{"formula": "amorphous InGaZnO4 with a low mass density of 4.75 g cm⁻³", "case": "O atom (neighbours Ga at 1.86 Å (which has 4 O), Ga at 1.95 Å (4 O), In at 2.05 Å (5 O)), defect-free, melt-quenched sample 1", "xc": "r2SCAN ΔSCF", "remark": "not checked against measurements; a learned potential made the glass", "O 1s core-level binding energy shift relative to the O average in the defect-free film [eV]": 0.62}
{"formula": "CoSi", "sg": "P213", "case": "free-standing 1.75 nm thick (100) film, 32 atomic layers, both faces Co/Si-terminated and cut 1.32 Å above the next Co/Si layer", "xc": "PBEsol on rescaled r2SCAN geometries", "remark": "functionals differ widely on its moments", "N(EF) [states/(eV atom)]": 0.446}